Computed values

DFT (r2SCAN) predicts that Zn₂AuLa₈ in C2/m has a width of the energy range where the principal components of Re ε differ in sign of 0.00 eV and an average interband ε₂ between 800 and 2500 nm of 55. DFT (r2SCAN) predicts that AgRuMg₄La₂ in Amm2 has a width of the energy range where the principal components of Re ε differ in sign of 0.00 eV and an average interband ε₂ between 800 and 2500 nm of 37. DFT (r2SCAN) predicts that ordered Mg₁.₅Zn₀.₅Ag in Cmmm has a width of the energy range where the principal components of Re ε differ in sign of 0.00 eV and an average interband ε₂ between 800 and 2500 nm of 31. DFT (r2SCAN) predicts that AlZnAu₂ in C2/m has a width of the energy range where the principal components of Re ε differ in sign of 0.00 eV and an average interband ε₂ between 800 and 2500 nm of 34. DFT (r2SCAN) predicts that Cu₅RhY₆ in Cmmm has a width of the energy range where the principal components of Re ε differ in sign of 0.00 eV and an average interband ε₂ between 800 and 2500 nm of 26. DFT (r2SCAN) gives LaPd5Ga2 in Immm a width of the energy range where the principal components of Re ε differ in sign of 0.00 eV and an average interband ε₂ between 800 and 2500 nm of 31. DFT (r2SCAN) gives ZnPd₃Ca₂Si₄ in P4̄m2 a width of the energy range where the principal components of Re ε differ in sign of 0.00 eV and an average interband ε₂ between 800 and 2500 nm of 32. DFT (r2SCAN) predicts that LaIrPtAl5 in Imm2 has a width of the energy range where the principal components of Re ε differ in sign of 0.00 eV and an average interband ε₂ between 800 and 2500 nm of 32. DFT (r2SCAN) predicts that Zn₃La in Pmmn has a width of the energy range where the principal components of Re ε differ in sign of 0.00 eV and an average interband ε₂ between 800 and 2500 nm of 39. DFT (r2SCAN) predicts that Cu₄Rh₂Ca in I4/mmm has a width of the energy range where the principal components of Re ε differ in sign of 0.00 eV and an average interband ε₂ between 800 and 2500 nm of 37. r²SCAN+rVV10 predicts that AuSnSe4 in C2/m has a width of the energy range where the principal components of Re ε differ in sign of 0.64 eV and an average interband ε₂ between 800 and 2500 nm of 18. DFT (r2SCAN) predicts that PtPdNb₁₄ in Cmmm has a width of the energy range where the principal components of Re ε differ in sign of 0.00 eV and an average interband ε₂ between 800 and 2500 nm of 71. DFT (r2SCAN) gives Sn₂In in I4/mmm a width of the energy range where the principal components of Re ε differ in sign of 0.00 eV and an average interband ε₂ between 800 and 2500 nm of 61. DFT (r2SCAN) gives SrRhGa4Ge2 in P4/mmm a width of the energy range where the principal components of Re ε differ in sign of 0.00 eV and an average interband ε₂ between 800 and 2500 nm of 36. DFT (r2SCAN) predicts that Pd₃IrLa₂Si₄ in P4̄m2 has a width of the energy range where the principal components of Re ε differ in sign of 0.00 eV and an average interband ε₂ between 800 and 2500 nm of 33. DFT (r2SCAN) predicts that InAg₂PdMg₄ in R3̄m has a width of the energy range where the principal components of Re ε differ in sign of 0.00 eV and an average interband ε₂ between 800 and 2500 nm of 26. DFT (r2SCAN) gives Ga₂Mg₃Sr in Immm a width of the energy range where the principal components of Re ε differ in sign of 0.00 eV and an average interband ε₂ between 800 and 2500 nm of 24. DFT (r2SCAN) predicts that Ca3Ag9Al2 in Immm has a width of the energy range where the principal components of Re ε differ in sign of 0.00 eV and an average interband ε₂ between 800 and 2500 nm of 52. DFT (r2SCAN) predicts that La2Mg2Ru in I4/mmm has a width of the energy range where the principal components of Re ε differ in sign of 0.00 eV and an average interband ε₂ between 800 and 2500 nm of 39. DFT (r2SCAN) gives Rh2AgZn9 in P4/mmm a width of the energy range where the principal components of Re ε differ in sign of 0.00 eV and an average interband ε₂ between 800 and 2500 nm of 46. DFT (r2SCAN) gives La8PdAu2 in C2/m a width of the energy range where the principal components of Re ε differ in sign of 0.00 eV and an average interband ε₂ between 800 and 2500 nm of 52. DFT (r2SCAN) gives Ni₂FeCr in P4/mmm a width of the energy range where the principal components of Re ε differ in sign of 0.00 eV and an average interband ε₂ between 800 and 2500 nm of 42. DFT (r2SCAN) predicts that InPd₂La in Pmma has a width of the energy range where the principal components of Re ε differ in sign of 0.00 eV and an average interband ε₂ between 800 and 2500 nm of 32. DFT (r2SCAN) predicts that Ga₅AgY₆ in Cmmm has a width of the energy range where the principal components of Re ε differ in sign of 0.00 eV and an average interband ε₂ between 800 and 2500 nm of 25. DFT (r2SCAN) predicts that Sn₄Pt in P4/nbm has a width of the energy range where the principal components of Re ε differ in sign of 0.00 eV and an average interband ε₂ between 800 and 2500 nm of 59. DFT (r2SCAN) gives Zn₄Pt₃Pd₂ in P3̄m1 a width of the energy range where the principal components of Re ε differ in sign of 0.00 eV and an average interband ε₂ between 800 and 2500 nm of 45. DFT (r2SCAN) gives Ta14NbRh in Cmmm a width of the energy range where the principal components of Re ε differ in sign of 0.00 eV and an average interband ε₂ between 800 and 2500 nm of 39. DFT (r2SCAN) predicts that Ni₂Mg₃Si₃ in Cmcm has a width of the energy range where the principal components of Re ε differ in sign of 0.00 eV and an average interband ε₂ between 800 and 2500 nm of 39. DFT (r2SCAN) gives Y3Mg3IrCuZn in P-6 a width of the energy range where the principal components of Re ε differ in sign of 0.00 eV and an average interband ε₂ between 800 and 2500 nm of 39. DFT (r2SCAN) predicts that Sr2Au2Ga in C2/c has a width of the energy range where the principal components of Re ε differ in sign of 0.00 eV and an average interband ε₂ between 800 and 2500 nm of 41. DFT (r2SCAN) predicts that GaCu in Pnma has a width of the energy range where the principal components of Re ε differ in sign of 0.00 eV and an average interband ε₂ between 800 and 2500 nm of 41. DFT (r2SCAN) gives Zr2Ni3 in Cmce a width of the energy range where the principal components of Re ε differ in sign of 0.00 eV and an average interband ε₂ between 800 and 2500 nm of 49.